compound; symmetry; case; functional; remark; result
Fe6Mn; No. 12; (100) surface, d_slab = 8.7 Å; r2SCAN; -; E_vac − EF 4.23 eV
ScLa; No. 123; -; MACE-MPA-0 (machine-learned potential); -; atomic volume 30.9 A^3/atom
LaMnRuSi2; I-4m2; (100) surface, 4.1 Å film; WC; doubtful: it includes the strain energy of another functional's geometry; surface formation energy 2.03 J m-2
Ge3SSeTe; No. 8; (010) surface, d_slab = 10.0 Å; r2SCAN; -; ionization energy 5.14 eV